Simulation summary

We ran DFT (PBE) on Co2AgSn (space group Fm-3m, no. 225) (remark: not the ground state) and found that its formation energy is 0.2 eV/atom. We ran PBEsol+U on SrMgTi2O6 (space group I4mm) (remark: doubtful) and found that its directionally averaged hole effective mass (harmonic mean) is 1.422 m₀.